1. the transition state for diffusion of F into the Ru/Si-terminated CsCl-type RuSi(110) surface, 1.4 F atoms/nm², between its most stable site up to 2.15 Å deep and that 2.15 to 4.3 Å deep: rev-vdW-DF2 maximum host-atom displacement Δr_max 1.16 Å, deformation energy E_def of the host lattice 3.37 eV
2. interstitial S in the W(100) subsurface, 1.2 S/nm², most stable site at a depth of 2.15–4.3 Å: rev-vdW-DF2 (remark: a host atom moved far off its site) vibrational wavenumber of S in the frozen host (lowest of its three modes) 318 cm^-1, middle of three vibrational eigenfrequencies with only the S atom free to move 320 cm^-1, vibrational wavenumber of S in the frozen host (highest of its three modes) 464 cm^-1
3. amorphous GeO2, one N2 molecule: transition-state theory on r²SCAN+rVV10 (remark: not checked against measurements; a learned potential made the glass; uncertain by an order of magnitude or more; a real film may be far more permeable; in some cells the top is approximate, as no saddle converged) log₁₀[P/(mol m⁻¹ s⁻¹ Pa⁻¹)] for the dilute gas at 25 °C, 5-cell median -27.0, log₁₀[P/(mol m⁻¹ s⁻¹ Pa⁻¹)] for the dilute gas at 200 °C, 5-cell median -22.6, log₁₀[P/(mol m⁻¹ s⁻¹ Pa⁻¹)] for the dilute gas at 400 °C, 5-cell median -20.3
4. alpha-Al2O3 (R-3c), Mg on Al's site next to a vacancy of Al, in its lowest form at each charge: DFT-r2SCAN (remark: the spin is unsure; not checked against measurements) ΔV_rel (q = -1, E_F = E_V) 6.0 Å³, relaxation volume in charge state -1 with the Fermi level at the conduction band minimum -2.0 Å³
5. clean Ge(001)-2×1, neutral Pb atom on Ge's site, 1.28 nm² cell: HSE06-D3(BJ)//r²SCAN+rVV10 (remark: r2SCAN+rVV10 missed its lab check) ΔE(9→top), negative when favorable -1.15 eV, ΔE(9→2), negative when favorable -0.35 eV, segregation energy to the 3rd atomic layer from the 9th, between the dimer rows (negative = energetically favored) -0.28 eV, energy of the atom in the fourth layer between the dimer rows relative to the ninth layer -0.19 eV, layer-9-to-layer-6 segregation energy, negative values favour segregation -0.02 eV
6. zinc-blende Si₀.₅Ge₀.₅ (F4̄3m), Zn substitutional on Si (ZnSi), an ordered alloy, charge -1, spin 1/2, about Cs symmetry, nucleus: Ge with 3 Si at 2.38 to 2.39 Å and 1 Zn at 2.50 Å, with the most spin: DFT-HSE06 (remark: probably depends on the cell's size; the isotropic part lacks core polarization) isotropic ⁷³Ge hyperfine constant -39.0 MHz, anisotropic ⁷³Ge hyperfine coupling constant b (A∥ = a + 2b) -13.6 MHz
7. amorphous gallium zinc oxide with an atomic Ga:Zn ratio of 5:1, Zn atom (bonded to 4 O; 2.49 Å from the defect) at an O vacancy holding two H (charge +2; as one H on metal and a hydroxyl; the missing O was bonded to 2 Ga and 1 Zn; nearest metals Ga at 1.8 Å, Ga at 2.1 Å, Zn at 2.5 Å, Ga at 2.9 Å and Ga at 3.1 Å): DFT-r2SCAN (remark: such values missed their lab check; a learned potential made the glass) ⁶⁷Zn C_Q 41.1 MHz, η (EFG) 0.23
8. Cl/NH-terminated β-Si₃N₄(0001) (6.0 Cl/nm², 6.0 NH/nm²), etch step (*N)2(*NH)SiCl + H2O(g) → (*N)(*NH)SiCl(OH) + *NH (H2O breaking the Si-N back bond (to *N)), 1.50 nm² surface cell: r²SCAN+rVV10 (remark: charges from the smooth valence density) Σq_Bader (gas-derived atoms, products adsorbed) -0.33 e